Computed values

Calculations on SrCuScSe3 (Cmcm) with r²SCAN yield a root-mean-square displacement of strontium atoms along a at 298 K of 0.088 Å, a b-axis RMS displacement of Sr at 298 K of 0.107 Å, an rms vibrational amplitude of strontium in the c direction at 298 K of 0.145 Å, a root-mean-square displacement of copper atoms along a at 298 K of 0.120 Å, a b-axis RMS displacement of Cu at 298 K of 0.116 Å and an rms vibrational amplitude of copper in the c direction at 298 K of 0.116 Å.